First-principles data

crystal	system	functional	remark	result
4-atom Mg cluster on bare distorted cubic TaN(100)	lowest flat-lying form	PBEsol	a soft, vacancy-free slab, unlike the real crystal	shortest Mg-Mg distance in the cluster 3.05 angstrom; minimum distance to surface N atoms 2.15 angstrom; cluster-projected net spin moment, Hirshfeld scheme 0.0 Bohr magnetons; adhesion energy of the cluster to the support, without cluster relaxation energy (positive = attractive) 6.02 eV
Mg ad-cluster of 4 atoms on Si(111) with full H termination, one H to each top Si atom	lowest heaped or upright form	r2SCAN+rVV10	-	shortest Mg-Mg distance in the cluster 3.03 angstrom; minimum distance to surface H atoms 3.04 angstrom; Σq_Bader over the cluster atoms 0.19 e; cluster-projected net spin moment, Hirshfeld scheme 0.0 Bohr magnetons; adhesion energy of the cluster to the support, without cluster relaxation energy (positive = attractive) 0.32 eV